* Al (space group #225), in biaxial tension in (110), equal strains in the plane, free along its normal: DFT (r2SCAN) small-strain biaxial modulus 166 GPa
* Ta (space group #229), in biaxial tension in (100), equal strains in the plane, free along its normal: DFT (r2SCAN) small-strain biaxial modulus 226 GPa
* aluminum nitride AlN (space group #186), wurtzite structure, in biaxial tension in (0001), equal strains in the plane, free along its normal: DFT (r2SCAN) small-strain biaxial modulus 493 GPa